- Hf2ZrS6 (space group P-3m1): PBE+D3(BJ) calculated energy band gap 0.74 eV